formula; system; functional; remark; Cu 2p3/2 core-electron binding energy (CEBE) from EF on a scale anchored to one measured line [eV]; Cu 2p3/2 binding energy shift relative to the substrate peak [eV]
bare Cu(111); "surface Cu atom (bonded to 9 Cu, and to N of the adsorbate; 0.2 Å above the adsorbate-free surface's top heavy atom) beside intact adsorbed imidazole, coverage 1.14 per nm²"; RPBE ΔSCF on r²SCAN+rVV10 geometries; its lab check passed, but had no case like this; 932.58; -0.23